Simulation summary

Calculations on B4C4CaSr in I422 with HSE06 (remark: doubtful: it includes the strain energy of another functional's geometry) yield a formation energy referenced to the I4/mcm phases of CaB2C2 and SrB2C2 of 11.56 meV/atom.